First-principles data

* wurtzite AlN in P63mc, Co on Al's site, charge +1, spin 5/2, about C3v symmetry, nucleus: N with 1 Co at 1.90 Å and 3 Al at 1.92 Å, 1.9 Å from the atom with the most spin, mean of 4 alike: HSE integrated p spin density inside the atomic PAW sphere 0.255 electrons
* wurtzite gallium nitride in #186, B_Ga-Mn_Ga complex, charge -1, spin 5/2, about C1 symmetry, nucleus: N with 3 Ga at 1.91 Å and 1 Mn at 2.08 Å, 2.08 Å from the atom with the most spin: HSE integrated p spin density inside the atomic PAW sphere 0.017 electrons
* beta-gallium oxide in #12, point defect Se_O, charge +3, spin 1/2, on the O site with 3 Ga at a mean 1.91 Å, about C1 symmetry, nucleus: O with 1 Se at 1.78 Å and 2 Ga at 1.96 to 2.21 Å, 1.78 Å from the atom with the most spin: HSE (remark: this charge is never the stable one) integrated p spin density inside the atomic PAW sphere 0.060 electrons
* ferroelectric orthorhombic hafnium oxide, N_O-Si_Hf complex, charge 0, spin 1/2, on the O site with 3 Hf at a mean 2.10 Å, about C1 symmetry, nucleus: O with 1 Si at 1.97 Å and 3 Hf at 2.14 to 2.30 Å, 2.64 Å from the atom with the most spin: HSE (remark: this charge is never the stable one; the electron may be partly the host's own) integrated p spin density inside the atomic PAW sphere 0.018 electrons
* α-alumina in #167, C_O-Ga_Al complex, charge +3, spin 1/2, about C1 symmetry, nucleus: O with 3 Al at 1.84 to 1.96 Å and 1 Ga at 1.91 Å, 2.58 Å from the atom with the most spin: HSE integrated p spin density inside the atomic PAW sphere 0.041 electrons
* monoclinic zirconia in #14, Ta_Zr-Y_Zr complex, charge -1, spin 1/2, about C1 symmetry, nucleus: O with 1 Zr at 2.01 Å, 1 Ta at 2.03 Å and 1 Y at 2.29 Å, 2.03 Å from the atom with the most spin: HSE integrated p spin density inside the atomic PAW sphere -0.001 electrons
* HfSiO4 in I41/amd, N on O's site next to Y on Hf's site, charge 0, spin 1, about Cs symmetry, nucleus: O with 1 Si at 1.58 Å, 1 Hf at 2.13 Å and 1 Y at 2.38 Å, 2.61 Å from the atom with the most spin: HSE integrated p spin density inside the atomic PAW sphere 0.036 electrons
* h-boron nitride in #194, Mg_B-Mg_B complex, at the measured lattice, charge -1, spin 1/2, about C1 symmetry, nucleus: N with 3 B at 1.42 to 1.47 Å, 2.45 Å from the atom with the most spin: HSE (remark: this charge is never the stable one) integrated p spin density inside the atomic PAW sphere 0.023 electrons
* MgO in Fm-3m, Ga on Mg's site next to Ga on Mg's site, charge +1, spin 1/2, about C2v symmetry, nucleus: O with 1 Ga at 2.04 Å and 5 Mg at 2.11 to 2.19 Å, 4.74 Å from the atom with the most spin, mean of 2 alike: HSE (remark: this charge is never the stable one) integrated p spin density inside the atomic PAW sphere 0.002 electrons
* rutile germanium dioxide, Al_Ge-Ga_Ge complex, charge 0, spin 1, about Cs symmetry, nucleus: O with 3 Ge at 1.89 to 1.90 Å, 4.91 Å from the atom with the most spin, mean of 2 alike: HSE integrated p spin density inside the atomic PAW sphere 0.027 electrons
* α-quartz SiO2 in P3221, S on O's site next to a vacancy of O, charge +1, spin 1/2, about C1 symmetry, nucleus: O with 2 Si at 1.61 Å, 4.64 Å from the atom with the most spin: HSE (remark: this charge is never the stable one) integrated p spin density inside the atomic PAW sphere 0.006 electrons
* HfZrO4 in Pc, Co on Hf's site, polar orthorhombic phase, Hf and Zr in alternate (001) planes, charge +1, spin 1, about C1 symmetry, nucleus: O with 1 Co at 1.85 Å and 2 Zr at 2.09 to 2.21 Å, 1.85 Å from the atom with the most spin: HSE (remark: a lower, rearranged state exists; the ground state is unsure) integrated p spin density inside the atomic PAW sphere -0.006 electrons
* bixbyite indium oxide, Hf_In-Zn_In complex, charge +1, spin 1/2, on the In site with 6 O at a mean 2.19 Å and the In site with 6 O at a mean 2.19 Å, about C1 symmetry, nucleus: O with 1 Zn at 2.06 Å and 3 In at 2.24 to 2.34 Å, 2.6 Å from the atom with the most spin: HSE (remark: a lower, rearranged state exists) integrated p spin density inside the atomic PAW sphere 0.303 electrons
* cubic yttrium oxide in #206, Ge_Y-N_O complex, charge +1, spin 1/2, on the Y site with 6 O at a mean 2.28 Å, about C1 symmetry, nucleus: O with 3 Y at 2.18 to 2.22 Å, 2.75 Å from the atom with the most spin: HSE integrated p spin density inside the atomic PAW sphere 0.064 electrons